(110) surface of fluorite CoSi2 with one C adatom per cell, surface cell area 120 Å² / LAK + Boltzmann transport (remark: the same calculation in r2SCAN missed its lab check on pure metals; the bare face reconstructs in this cell) / diffuseness 1 - p of electron scattering (share of drift momentum lost, 0 if specular): 0.752 / added resistivity times thickness per surface of a thick film (averaged over current directions): 13.21 μΩ cm nm / added resistivity times thickness per surface of a thick film (current along [1-10]): 13.12 μΩ cm nm / added resistivity times thickness per surface of a thick film (current along [001]): 13.33 μΩ cm nm / diffuse-scattering cross-section per defect: 54.6 Å² / rise in resistivity times thickness over the clean surface's, scaled to one defect per nm²: 9.60 μΩ cm nm
bcc W(110) with one surface W vacancy per cell, surface cell area 114 Å² / r2SCAN + Boltzmann transport (remark: this method missed its lab check) / diffuseness 1 - p of electron scattering (share of drift momentum lost, 0 if specular): 0.408 / added resistivity times thickness per surface of a thick film (averaged over current directions): 5.94 μΩ cm nm / added resistivity times thickness per surface of a thick film (current along [001]): 7.07 μΩ cm nm / added resistivity times thickness per surface of a thick film (current along [1-10]): 4.81 μΩ cm nm / diffuse-scattering cross-section per defect: 41.8 Å² / rise in resistivity times thickness over the clean surface's, scaled to one defect per nm²: 6.08 μΩ cm nm
Si-terminated C40 VSi2(10-11) with a flat, clean surface, cut with its top layer 0.52 Å above the next (Si/V) layer, primitive surface cell / PBEsol + Boltzmann transport (remark: the same calculation in r2SCAN missed its lab check on pure metals) / diffuseness 1 - p of electron scattering (share of drift momentum lost, 0 if specular): 0.564 / added resistivity times thickness per surface of a thick film (averaged over current directions): 18.86 μΩ cm nm / added resistivity times thickness per surface of a thick film (current along [1-210]): 17.35 μΩ cm nm / added resistivity times thickness per surface of a thick film (current along [10-1-2]): 20.38 μΩ cm nm / diffuseness 1 - p of electron scattering (share of drift momentum lost, 0 if specular) (before relaxation): 0.551 / added resistivity times thickness per surface of a thick film (if it were fully diffuse): 33.45 μΩ cm nm
I4/mmm Pt2Si(112) with one adsorbed N atom per cell, 137 Å² surface cell / r2SCAN + Boltzmann transport (remark: this method missed its lab check on pure metals) / diffuseness 1 - p of electron scattering (share of drift momentum lost, 0 if specular): 0.853 / added resistivity times thickness per surface of a thick film (averaged over current directions): 25.59 μΩ cm nm / added resistivity times thickness per surface of a thick film (current along [11-1]): 20.42 μΩ cm nm / added resistivity times thickness per surface of a thick film (current along [1-10]): 30.77 μΩ cm nm / diffuse-scattering cross-section per defect: 8.8 Å² / rise in resistivity times thickness over the clean surface's, scaled to one defect per nm²: 2.65 μΩ cm nm